## Er$_3$Si$_5$/Si (100) stack, with Sb segregation
r2SCAN results
interfacial energy γ: 0.91 J/m²

## TaV2 on GaN(10-10)
r2SCAN results
interfacial energy γ: -0.03 J/m²

## TiSb/O-terminated diamond (111) stack
r2SCAN results
interfacial energy γ: -6.32 J/m²

## V$_3$Sn/CdZnTe$_2$ (110) stack
r2SCAN results
interfacial energy γ: 1.16 J/m²